crystal  system  functional  remark  result
Ru(0001) with a quarter monolayer of atomic oxygen adsorbed at hcp hollows in a (2×2) arrangement  surface Ru atom (bonded to H and 9 Ru, and to Si of the adsorbate; 1.1 Å below the adsorbate-free surface's top heavy atom) beside reacted SiH2(NMe2)2 (split into C4H12N2Si (on O and Ru) and 2 × H (on Ru)), surface coverage 0.99 nm⁻²  r2SCAN ΔSCF on r2SCAN+rVV10 geometries  its lab check passed, but had no case like this; other products may be lower  Ru 3d5/2 binding energy (referenced to the Fermi level, calibrated to one measured line) 279.70 eV; binding energy offset of the ruthenium 3d5/2 photoemission peak from the substrate's own peak -0.29 eV; Ru 3d5/2 BE shift from the substrate line (initial-state part only) -0.43 eV; final-state contribution to the Ru 3d5/2 core-level shift relative to the substrate peak 0.14 eV
Si(001)-2×1 with adsorbed H on all spectator sites  band of the antisymmetric deformation of GeH3 bonded to Ge (4 modes per cell) at the reacting site after the step Ge2H6(g) → GeH3* + GeH3* (at the two atoms of one dimer (bare Ge and bare Ge)), computational cell 2.4 nm² in area  rev-vdW-DF2  not checked against measurements; the product may have lower forms  surface-normal component of the infrared intensity per cell 5.2 km/mol